{"formula": "parallel bilayer of H-WTe2 on PtS2 midway between AbC AbA and AbC BcB stacking", "case": "stacking sequence read from the bottom up, capital letters denote anions, lattice-matched by strain", "xc": "HSE06-D3(BJ) on r2SCAN+rVV10 geometries", "remark": "not checked against measurements", "electrostatic potential step (vacuum above minus below) [mV]": 188.7}
{"formula": "BN", "sg": "F-43m", "case": "interstitial Si, in the growth that favours it most, with chemical potentials relative to the elements of 0 eV for Si", "xc": "r2SCAN with HSE06 band edges", "remark": "a lower state may be missing; an unsure finite-size correction; not checked against measurements", "formation energy with Fermi level at valence band top (charge +3) [eV]": 6.44}
{"formula": "regular O atom (as a self-trapping site) near the interface of amorphous HfO2 on amorphous SiO2", "case": "a-HfO2 side, 1.1 Å from interface 1, site with 2 Hf nearest neighbors", "xc": "HSE06", "remark": "one site in one model", "net spin moment (charge state +2) [μB]": 0.00}
{"formula": "amorphous phase of In-Ga-Zn-O with 1:3:6 cation stoichiometry", "case": "In atom (bonded to 5 O; 3.18 Å from the defect) at interstitial H (charge -1; as a hydroxyl; nearest metals Zn at 2.5 Å, Zn at 2.6 Å, In at 2.7 Å, In at 2.8 Å and In at 3.1 Å)", "xc": "r2SCAN", "remark": "such values missed their lab check, which had only other elements; a learned potential made the glass; metals trap two of the electrons, and in HSE06 such forms are almost never as stable as charge +1", "quadrupole coupling C_Q of ¹¹⁵In [MHz]": 174, "field-gradient asymmetry η": 0.85}
{"formula": "gallium monophosphide", "case": "Ga-site Cd neighboring a P monovacancy, charge +1, spin 1/2, about Cs symmetry, nucleus: Ga with 4 P at 2.36 to 2.39 Å, 3.68 Å from the atom with the most spin, mean of 2 alike, the higher in isotropic coupling's size of 2 such", "xc": "PBEsol on HSE06 geometries", "remark": "this charge is never the stable one; the isotropic part lacks core polarization", "isotropic ⁶⁹Ga hyperfine coupling a [MHz]": 26.7, "axial ⁶⁹Ga hyperfine coupling b (A∥ = a + 2b) [MHz]": 1.82}
{"formula": "polar orthorhombic (Pca21) HfO2 with Y on 6.25% of the cation sites and Ta on 6.25% of the cation sites", "case": "clamped to the polar phase's (001) plane at 0% biaxial strain, in its own lowest orientation, one quasi-random Hf28Y2Ta2O64 cell", "xc": "r2SCAN+rVV10", "mean Bader charge of Y [e]": 2.25, "mean Bader charge of Hf [e]": 2.73, "mean Bader charge of Ta [e]": 3.04, "mean Bader charge of O [e]": -1.36}
{"formula": "gaseous As(SMe)3", "case": "name: tris(methanethiolato)arsine", "xc": "ωB97X-D3(BJ)", "Hirshfeld charge on the As atom [e]": 0.17, "least positive Hirshfeld charge on one methanethiolato ligand [e]": -0.09, "most positive Hirshfeld charge on one methanethiolato ligand [e]": -0.04}
{"formula": "amorphous phase of In-Ga-Zn-O with 5:1:6 cation stoichiometry", "case": "O atom (bonded to 1 Ga and 2 Zn; 3.52 Å from the defect) at interstitial H (charge +1; as a hydroxyl; nearest metals Zn at 2.5 Å, Zn at 2.5 Å, Zn at 2.5 Å, Zn at 2.6 Å and Zn at 2.8 Å)", "xc": "r2SCAN", "remark": "such values missed their lab check; a learned potential made the glass; includes a lasting rearrangement of the glass", "quadrupole coupling C_Q of ¹⁷O [MHz]": 5.33, "field-gradient asymmetry η": 0.24}
{"formula": "Si dangling bond backed by two O and one Si near the SiO2/Si(110) interface", "case": "1.4 Å into the amorphous SiO2 from interface 1, total charge -1, reaction: Si-H → bare Si + H in a nearby bond", "xc": "r2SCAN", "remark": "one path at one site in one model; the bonds that change differ from those named; a carrier stays in the bands, so the reacting atoms have another charge; the same calculation in HSE06 missed its lab check", "reaction energy (final less initial state) [eV]": 2.58}
{"formula": "molybdenum", "sg": "Im-3m, cubic", "case": "H_i–H_i defect pair, supercell of 108 sites, d(H–H) = 3.69 Å, no host neighbors in common, CN(H–Mo) = 4 each", "xc": "PBEsol on rescaled r2SCAN geometries", "remark": "not checked against measurements", "binding energy (positive if they attract) [eV]": -0.002}
{"formula": "Ta-site Re in amorphous Ta50Si20N30", "case": "averaged over the different sites", "xc": "RPBE on r2SCAN geometries", "remark": "not checked against measurements; a learned potential made the glass; sites were chosen for an easy hop of the host's atom", "barrier to hop into a neighbouring Ta vacancy [eV]": 1.79}
{"formula": "the reaction SiH2I2* → SiH2I* + I* on Si-terminated C54-TiSi2(111) precovered with 4.4 CH3CH(CH3)O per nm²", "case": "1.36 nm² cell", "xc": "RPBE//rev-vdW-DF2", "remark": "the surface itself rearranges; the layer rearranges into a higher form than its reference, and a lower one may exist; the layer has a lower arrangement that the search missed; counts from the reactant's rearranged layer; the top may be too high, as its layer is in a higher form than the reactant's; the search may have missed a lower arrangement of the layer; getting through the layer probably has a higher barrier; no saddle, and the path may rise further", "energy of the proposed path's top above the separately adsorbed products [eV]": 0.29}